Simulation summary

PBE+D3(BJ) predicts that NbSSe (P3̄m1) has an a-axis length of 3.367 Å, a unit-cell parameter c of 12.19 Å, a crystallographic density Dx of 5.659 g/cm3, a mean distance to the closest neighbouring atom of 2.505 Å and an average interlayer spacing of 6.094 Å.

DFT (PBE) gives a slab model of the (0001) surface of Co (slab thickness of about 12 Å) an a-axis length of 2.497 Å, a mean distance to the closest neighbouring atom of 2.430 Å and a thickness between the outermost atoms of 9.974 Å.